Computed values

Crystal; Symmetry; Case; Method; Remark; Result; observed
orthorhombic Zn2Cd3S4Te; Imm2; neutral Cd vacancy (site 3 of 3), 30-atom cell, μ_i = μ_i(pure element); HSE06; doubtful: it includes the strain energy of another functional's geometry; formation energy E_f 4.74 eV; -
ScPdGa4; P21/m; Cd substituting for Ga (10-fold site), 1 in 16; HSE06; -; DOS within ~0.4 eV of E_F 0.248 states/eV per atom; -
Ga4In2Te5Se; -; 2D form; LDA; doubtful; electron affinity (EA) 3.90 eV; -
hexagonal Al2CaSi2; P63/mmc; substitutional Ge on the Si site, 1/12 substitution; LDA; doubtful: it includes the strain energy of another functional's geometry; ΔE_sub -0.27 eV; -
orthorhombic InMn5Ti3; Imm2; -; r²SCAN; doubtful: it includes the strain energy of another functional's geometry; E_form 0.16 eV/atom; -
orthorhombic Zn4HgS3Se2 (010); Imm2; 7.9 Å thick; HSE06; -; electron affinity (EA) 3.83 eV; -
monoclinic Mn2NbS6; C2/m; -; r2SCAN+rVV10; doubtful: it includes the strain energy of another functional's geometry; E_form -0.99 eV/atom; -
HfAu5Zn4; P4/mmm; -; r²SCAN; -; cell volume per atom 16.3 Å³ per atom; -
AuSn2; C2/c; (001) surface, 8.6 Å film; HSE06; -; calculated energy band gap 0.00 eV; bulk AuSn2 (Pbca): band gap = 0 eV (a metal, no gap)
monoclinic GaInTe3; P21/c; -; PET-OMAD-S (machine-learned potential); -; cell volume per atom 32.7 Å³ per atom; -
monoclinic SnIrSe4; C2/m; -; r2SCAN+D3(BJ)-ATM; -; cell volume per atom 23.3 Å³ per atom; -
orthorhombic MnCaOS (100); Cmc21; 7.5 Å thick; HSE06; "not the ground state; doubtful: the cells may differ in a second way, such as a distortion that only some of them made, so their differences needn't come from the stated change"; electron affinity (EA) 2.01 eV; -
hexagonal CuMgP; P63mc; -; r²SCAN; -; harmonic average of the effective mass of holes over crystal directions 0.272 m₀; -
tetragonal FeMn4Ta5 (110); P4/mmm; 4.3 Å thick; r²SCAN; -; "DOS within ~0.2 eV of E_F 0.951 states/eV per atom; maximum spin magnetic moment on a single atom 2.774 Bohr magnetons"; -
CdIn4P4S; R3m; -; r²SCAN; -; "cell parameter a 4.173 angstrom; lattice parameter c 51.18 angstrom"; -
Pt5Ni; -; (010) film, about 12 Å thick, with Ir for the outermost Pt; HSE06; -; DOS within ~0.2 eV of E_F 0.769 states/eV per atom; -
SrLa2Bi9; P4/mmm; neutral La interstitial, 24-atom cell, from the pure elements; HSE06; doubtful: it includes the strain energy of another functional's geometry; formation energy E_f 0.08 eV; -
monoclinic ZnMgCdS3; Pm; -; PBEsol; -; "harmonic average of the effective mass of holes over crystal directions 0.510 m₀; enthalpy of mixing ΔH_mix from the R3m end members CdZn2S3 and CdMg2S3 4.580 meV atom⁻¹"; -
hexagonal Al3PAs2; P63mc; substitutional Ge on the As site (site 1 of 2), 1/16 substitution; r²SCAN; -; ΔE_sub 2.10 eV; -
tetragonal BiCs2Cl5; I4mm; neutral Bi vacancy, 32 atoms/cell; DD-r2SCANH; doubtful; calculated largest spacing between adjacent energy levels near the Fermi level 3.078 eV; -
rhombohedral Ag2Au2Mg3; R-3m; -; MACE-MPA-0 (machine-learned potential); without LO-TO splitting; highest-frequency Γ mode without LO–TO splitting 234 cm⁻¹; -
tetragonal MoWNb (100); I4mm; 11.1 Å thick; PBEsol; -; workfunction 4.18 eV; -
monoclinic CoLi17O18; C2; middle dopant pair; HSE06; -; shortest Co···Co pair distance d_min 2.968 angstrom; -
orthorhombic magnesium orthovanadate (Mg3V2O8); Cmce; substitutional Nb on the vanadium site, 1/4 substitution; evGW0@r2SCAN; -; "calculated largest spacing between adjacent energy levels near the Fermi level 6.721 eV; calculated energy gap between occupied and unoccupied states 6.721 eV"; undoped Mg3V2O8 (Cmce): optical gap = 3.85 eV (fundamental absorption boundary, optical absorption)
Sc4Pt2PdAg; R-3m; neutral Sc vacancy (8-fold site), 32-atom cell, from the pure elements; HSE06; doubtful: it includes the strain energy of another functional's geometry; formation energy E_f 2.03 eV; -
rhombohedral SnAuSb; R3; substitutional Zn on the Au site (site 1 of 3), 1/12 substitution; r2SCAN+SOC; -; ΔE_sub 0.25 eV; -
rhombohedral Zn3Mg2S3Te2; R3m; -; WC; doubtful: it includes the strain energy of another functional's geometry; E_form -0.81 eV/atom; -
Cd5STeSe3; Cm; -; r²SCAN; -; "average distance between Se and its 6 nearest neighbours 2.867 angstrom; average distance between Te and its 6 nearest neighbours 2.960 angstrom"; -
hexagonal CuRh3 (11-20); P-6m2; 8.0 Å thick; r²SCAN; -; E_surf 2.32 J/m^2; -
tetragonal Zn2ScLa (110); P4/mmm; 7.3 Å thick; r2SCAN+SOC; -; workfunction 3.35 eV; -
tetragonal AlIn6Sb7; I-4m2; neutral Sb vacancy (site 1 of 4), 28-atom cell, μ_i = μ_i(pure element); PET-OMat-S (machine-learned potential); -; formation energy E_f 1.80 eV; -
ZrIn2Al; I4/mmm; (100) surface, 8.2 Å film; HSE06; -; calculated energy band gap 0.00 eV; -